First-principles data

Compound; Symmetry; Case; Theory; Result
BaAgP; P63/mmc; (11-20) surface, 11.1 Å film; r²SCAN; specific surface energy 0.8 J m-2
Y4P4TeSe3; Cm; -; r²SCAN; E_form -1.5 eV/atom